3C-silicon carbide, native carbon interstitial, 3C polytype, charge 0, spin 1, about D2d symmetry, nucleus: Si with 4 C at 1.85 to 1.89 Å, 4.37 Å from the atom with the most spin, mean of 8 alike; r²SCAN on HSE06 geometries (remark: the isotropic part lacks core polarization); isotropic ²⁹Si hyperfine parameter A_iso -8.55 MHz; anisotropic part b of the silicon-29 hyperfine interaction (where A∥ = a + 2b) -0.81 MHz
a 5-atom Rh cluster on bare AlN(10-10), unreacted with the surface; rev-vdW-DF2 (remark: the same calculation in r2SCAN+rVV10 missed its lab check; a larger cell may hold a lower, longer shape); energy of the heaped or upright form less the flat-lying form 0.14 eV
otherwise H-covered Si(001)-2×1 under +1.5% in-plane strain, reaction Cl* + H* → HCl(g) (recombinative desorption) with one atom from each of two neighbouring top atoms that aren't dimerised (SiH-Cl and SiH-H), lateral cell area of 2.44 nm²; ωB97M-V//r²SCAN+rVV10 (remark: not checked against measurements); ΔE_rxn (separated products) 1.06 eV; reaction energy, final state = products on the surface before desorption 0.90 eV; E_des (product) 0.15 eV
Al–Te pair (neutral atoms, isolated), zero of energy at infinitely separated atoms, lowest electronic state obtained; scalar-relativistic LDA (remark: not checked against measurements); pair potential V(r) at r = 0.5 Å 1268.2 eV; pair potential V(r) at r = 0.6 Å 746.7 eV; pair potential V(r) at r = 0.7 Å 460.4 eV; pair potential V(r) at r = 0.8 Å 281.4 eV; pair potential V(r) at r = 0.9 Å 174.6 eV; pair potential V(r) at r = 1 Å 111.6 eV
thermal ALD of Al3Ti on Al-terminated Al3Ti(110) from TiCpCl3, then Al(CH3)3, then H2, doses: 10 Pa for 2 s then 100 Pa for 10 s then 100 Pa for 10 s, with 5 s purges; a mean-field microkinetic model on r²SCAN+rVV10//rev-vdW-DF2 (worse than guessing on published processes) (remark: this model missed its lab check; the model has no sink for the precursor's carbon, so any that stays limits growth; no growth of Al3Ti, with solid C favoured; that may be false, as this functional puts deposition too far uphill; the co-reactant alone keeps depositing its own metal; not yet steady); net number of Al atoms deposited per unit area per cycle at 300 °C 0.74 atoms/nm²; net number of Ti atoms deposited per unit area per cycle at 300 °C 0.00 atoms/nm²
titanium mononitride (TiN) (Fm-3m, No. 225), vacancy-assisted cobalt migration, N-substitutional, in a pair with V_N, rich limits at Δμ_i = 0 or zero vacancy formation energy, whichever is reached first, without other compounds; RPBE on r²SCAN geometries (remark: the same calculation in r2SCAN missed its lab check; diffusion in real samples may be far faster); diffusion activation energy at the equilibrium vacancy concentration under Ti-rich conditions 2.26 eV; diffusion activation energy at the equilibrium vacancy concentration under N-rich conditions 4.03 eV
TaN (P-6m2), C migration by the interstitial mechanism, at rest C takes a site of N and pushes that atom out, in the slowest direction, along [001]; RPBE + harmonic transition-state theory on rescaled r²SCAN geometries and vibrations (remark: not checked against measurements; a lower path may have been missed; most of the impurity would be trapped at vacancies, so a measured diffusivity would be lower); log₁₀ D (D in m²/s) at 100 °C -46.9; log₁₀ D (D in m²/s) at 400 °C -29.2; log₁₀ D (D in m²/s) at 800 °C -21.0; apparent activation energy of the diffusion coefficient at 400 °C 2.94 eV; common logarithm of the diffusion frequency factor D₀ in m²/s at 400 °C -7.2
gaseous Fe(dmbd)(CO)3, dmbd: 2,3-dimethylbutadiene; ωB97M-V//PBE0-D3(BJ); ground-state spin multiplicity (2S+1) 1
amorphous SiO2 with 4.1 OH per nm², reaction [C4H9O3P]H* + Ru(EtCp)(dmpd) → [C4H9O3P]Ru(EtCp)* + Hdmpd (Ru(EtCp)(dmpd) = (2,4-dimethylpentadienyl)(ethylcyclopentadienyl)ruthenium) at a full inhibitor layer of butylphosphonic acid (bound by BuPO3H2 + OH* → PC4H10O3* + H2O; 3.4 per nm²), 1.45 nm² cell, gas at 10 Pa; transition-state theory on HSE06-D3(BJ)//r²SCAN+rVV10 (remark: not checked against measurements; a higher saddle may lie on the way; an unconfirmed saddle; one patch of a glass that a learned potential made; the slab has a lower form; with estimated vibrations); E_a(from adsorbed state, 250 °C) in the Arrhenius rate law 1.64 eV; decadic logarithm of the rate coefficient in s⁻¹ for reaction out of the adsorbed state at 250 °C -1.6; decadic logarithm of the reverse reaction rate constant, k in s⁻¹, at 250 °C 1.7; log10 of the site-normalised forward rate (s⁻¹) at 250 °C, reverse step neglected -10.2
SiO2-covered Si3N4, Si atom (bonded to 3 N at 1.76 to 2.03 Å; 3.7 Å from the defect's centre; 5.4 Å into the amorphous Si3N4 from the interface) at an N vacancy (charge -3; 5.8 Å into the amorphous Si3N4 from the interface) in a stack; r²SCAN ΔSCF on HSE06 geometries (remark: atoms' shifts narrowly missed their lab check; one small model of the interface; atoms move off their sites; the frozen core made Si's shifts 12% too large in test molecules); Si 2p BE shift (reference: mean peak position inside the amorphous Si3N4, defect absent) -2.91 eV
the Ta adatom on Al-terminated D022 Al3Ta(101), ideal cut, lowest-energy termination; r²SCAN (remark: not checked against measurements; its lowest form is Ta on Al's site plus Al adatom; a lower path may exist; this ideal face wouldn't be stable in equilibrium); attempt frequency ν_0 (Vineyard) along [010] 4.9 THz; magnitude of the imaginary phonon frequency at the diffusion saddle point, along [010] 2.0 THz
AlClI3 on the mixed aluminum/scandium-terminated Al3Sc (111) surface; optB88-vdW//rev-vdW-DF2 (remark: the same calculation in rev-vdW-DF2 missed its lab check; some starts fell apart, so it may be short-lived); formation energy relative to Al(s), HCl(g), HI(g) and H2(g) -6.62 eV